dissociation of adsorbed CH2C(O)O into adsorbed CHC(O)O and H on Ru(10-11)
functional: optB88-vdW//rev-vdW-DF2
remark: the same calculation in rev-vdW-DF2 missed its lab check
activation barrier from the adsorbed reactant: 0.75 eV

the reaction H2* → 2 H* on N/Ti-terminated TiN(100)
functional: optB88-vdW//rev-vdW-DF2
remark: the same calculation in rev-vdW-DF2 missed its lab check
activation barrier from the adsorbed reactant: 0.94 eV
energy of the transition state relative to the gas-phase reactant: 0.81 eV

dissociation of adsorbed CHNC(CH3)NC into adsorbed CNC(CH3)NC and H on Ni(111)
functional: r2SCAN+rVV10//rev-vdW-DF2
remark: the same calculation in rev-vdW-DF2 missed its lab check
activation barrier from the adsorbed reactant: 0.17 eV

θ-CuAl2(001), Al-terminated: cyclo[CCH2CH2CHCHCHCH2CH]* → cyclo[CCH2CHCHCHCHCH2CH]* + H*
functional: rev-vdW-DF2
remark: this method missed its lab check
activation barrier from the adsorbed reactant: 1.25 eV

reaction Mo((CH3)3CN)2(N(CH3)2)2* → Mo((CH3)3CN)2(N(CH3)2)* + N(CH3)2* on Mo(110) precovered with 3.4 N(CH3)2 per nm², simulation cell of 1.75 nm² in the surface plane
functional: rev-vdW-DF2
remark: this method missed its lab check on clean surfaces' barriers
activation barrier from the adsorbed reactant: 0.83 eV
energy of the transition state relative to the gas-phase reactant: 0.30 eV

SiCl2* → SiCl* + Cl* on the Si/Ti-terminated C54-TiSi2(131) surface (lattice parameters a < b < c)
functional: optB88-vdW//rev-vdW-DF2
remark: the same calculation in rev-vdW-DF2 missed its lab check
activation barrier from the adsorbed reactant: 0.01 eV
energy of the transition state relative to the gas-phase reactant: -3.33 eV

reaction Ni(acac)2* → Ni(acac)* + acac* on Al/Ni-terminated NiAl(110) precovered with 2.4 CH3 per nm², 1.64 nm² cell, acac: acetylacetonate
functional: rev-vdW-DF2
remark: this method missed its lab check on clean surfaces' barriers; only an estimate, as no saddle converged
activation barrier from the adsorbed reactant: 0.51 eV

O2* dissociation into 2 O* on the Ni/Si-terminated NiSi(111) surface
functional: r2SCAN+rVV10//rev-vdW-DF2
remark: the same calculation in rev-vdW-DF2 missed its lab check; it probably has a faster way to split
activation barrier from the adsorbed reactant: 0.02 eV
energy of the transition state relative to the gas-phase reactant: -3.15 eV